Q: What does r2SCAN give for an O atom (bonded to 3 In and 1 Zn; 2.82 Å from the defect) at an O vacancy holding one H (charge -1; as H on metal; the missing O was bonded to 3 In and 1 Ga; nearest metals Ga at 2.0 Å, In at 2.2 Å, In at 2.3 Å, In at 2.7 Å and In at 3.0 Å) in low-density amorphous InGaZnO4 (5.53 g/cm³) (remark: such values missed their lab check; a learned potential made the glass; metals trap two of the electrons, and in HSE06 such forms are almost never as stable as charge +1)?
A: The C_Q(¹⁷O) is 1.62 MHz and the EFG tensor asymmetry is 0.81.

Q: What does r2SCAN give for an O atom (bonded to 3 In; 2.85 Å from the defect) at an O vacancy holding one H (charge +1; as H on metal; the missing O was bonded to 3 In and 1 Zn; nearest metals Zn at 1.9 Å, In at 2.2 Å, In at 2.4 Å, In at 2.6 Å and In at 3.5 Å) in amorphous oxide with a metal composition of In:Ga:Zn = 2:1:1 (remark: such values missed their lab check; a learned potential made the glass)?
A: The C_Q(¹⁷O) is 4.97 MHz and the EFG tensor asymmetry is 0.17.

Q: What does LAK on r²SCAN geometries give for an O atom (bonded to 4 In; 3.99 Å from the defect) at an O vacancy holding one H (charge +1; as H on metal; the missing O was bonded to 3 In; nearest metals In at 2.2 Å, In at 2.2 Å, In at 2.3 Å, In at 3.8 Å and In at 3.8 Å) in amorphous In2O3 (remark: such values missed their lab check; a learned potential made the glass)?
A: The C_Q(¹⁷O) is 2.20 MHz.

Q: What does LAK on r²SCAN geometries give for an O atom (bonded to 1 In and 2 Ga; 2.79 Å from the defect) at interstitial H (charge +1; as a hydroxyl; nearest metals In at 2.3 Å, Ga at 2.6 Å, In at 2.6 Å, In at 2.7 Å and Ga at 2.9 Å) in amorphous In-Ga-Zn oxide (In:Ga:Zn = 2:2:1) (remark: such values missed their lab check; a learned potential made the glass)?
A: The C_Q(¹⁷O) is 4.87 MHz.

Q: What does HSE06 on r²SCAN geometries give for an O atom (bonded to 1 In and 3 Zn; 3.32 Å from the defect) at interstitial H (charge -1; as a hydroxyl; nearest metals Ga at 2.4 Å, Ga at 2.5 Å, Zn at 2.6 Å, Zn at 2.7 Å and In at 2.8 Å) in amorphous oxide with a metal composition of In:Ga:Zn = 1:3:2 (remark: such values missed their lab check; a learned potential made the glass; metals trap two of the electrons, and in HSE06 such forms are almost never as stable as charge +1)?
A: The C_Q(¹⁷O) is 3.02 MHz.

Task: estimate the HSE06 on r²SCAN geometries result for an O atom (bonded to 2 In and 2 Zn; 3.41 Å from the defect) at an O vacancy (charge +2; the missing O was bonded to 4 In; nearest metals In at 2.2 Å, In at 2.5 Å, In at 2.6 Å, In at 2.6 Å and Zn at 2.9 Å) in indium zinc oxide (amorphous, 1 In per 3 Zn) (remark: such values missed their lab check; a learned potential made the glass).
Answer: C_Q(¹⁷O) -3.25 MHz

Task: estimate the LAK on r²SCAN geometries result for an O atom (of a hydroxyl; neighbours In at 2.25 Å (which has 6 O), Ga at 2.28 Å (5 O), In at 2.29 Å (4 O); H at 1.003 Å; 1.0 Å from the defect) at interstitial H (charge -1; as a hydroxyl; nearest metals In at 2.6 Å, In at 2.6 Å, In at 2.7 Å, Ga at 2.8 Å and Ga at 2.9 Å) in indium gallium oxide (amorphous, 3 In per 1 Ga) (remark: such values missed their lab check; a learned potential made the glass; it may ionize in a larger cell; metals trap two of the electrons, and in HSE06 such forms are almost never as stable as charge +1).
Answer: C_Q(¹⁷O) 4.80 MHz and EFG tensor asymmetry 0.82